Formula & Space group & Case & Functional & Remark & Result \\
\hline
4H-SiC & P6$_{3}$mc & Cl-for-C substitution paired with a vanadium-for-Si substitution, 4H polytype, charge +2, spin 1, on the quasi-cubic site of C and the quasi-cubic site of Si, about C3v symmetry, nucleus: V with 4 C at 1.98 to 2.41 Å and 1 Cl at 2.35 Å, part of the defect and with the most spin & PBEsol on HSE06 geometries & transition-metal guests' couplings missed their lab check; the orbital term is left out, and may be large & ⁵¹V isotropic HFCC -92.0 MHz; dipolar ⁵¹V hyperfine coupling T (A∥ = a$_{iso}$ + 2T) 33.9 MHz \\
amorphous ternary oxide containing indium and zinc in a mole ratio of 1 to 1 & - & O atom (bonded to 3 In; 3.60 Å from the defect) at interstitial H (charge -1; as H on metal; nearest metals In at 1.8 Å, Zn at 2.6 Å, In at 3.1 Å, Zn at 3.1 Å and Zn at 3.1 Å) & LAK on r²SCAN geometries & such values missed their lab check; a learned potential made the glass; usually not the lowest form at this charge & ¹⁷O quadrupolar coupling constant C_Q 5.89 MHz \\
(111)-oriented germanium in which every top surface atom carries one H atom & - & etch step (*Ge)SiHCl2 → *GeH + SiCl2(g) (SiCl2 leaving), computational cell spanning 1.25 nm² in the surface plane & HSE06-D3(BJ)//r²SCAN+rVV10 & r2SCAN+rVV10 missed its lab check on desorption & reaction energy E$_{rxn}$ with the separated products as the final state 2.29 eV \\
monoclinic HfO$_{2}$($\bar{1}$11) hydroxylated to 2.3 bridged and 2.3 terminal OH groups/nm² & - & C atom (in C12H29N3Ta; bonded to 2 H, N and C; one of 4 alike) of the adsorbed product of the step O-H* + Ta(NtBu)(NEt2)3 → O-Ta(NtBu)(NEt2)2* + HNEt2, θ = 0.76 nm⁻² & r²SCAN+rVV10 & the product may have lower forms & r(C-H) 1.09 Å; r(C-N) 1.48 Å; C-C bond distance 1.52 Å; Δz above the uppermost heavy atom of the adsorbate-free surface 1.5 Å \\